Computed values

* monoclinic MnPd (C2/m), P = 12 GPa: SCAN average DOS within approximately ±0.4 eV of the Fermi level 0.535 states/eV per atom, largest single-site spin moment (m_max) 3.821 Bohr magnetons; vs experiment: MnPd (CuAuI type, P4/mmm) at ambient pressure: ordered moment 4.4 μB (for Mn, 298 K, neutron diffraction)
* RuIr2NbO8 (Cmm2), +1% biaxial strain in the (001) plane: DFT (PBEsol) average DOS within approximately ±0.4 eV of the Fermi level 0.446 states/eV per atom, strain energy 2.020 meV/atom, average in-plane normal stress (+ tensile, − compressive) 3.202 GPa